DFT results

1. PuPd5Al2 (space group I4/mmm): DFT (r2SCAN) distance between the nearest palladium and aluminum atoms 2.56 Å, distance between the nearest plutonium and palladium atoms 2.93 Å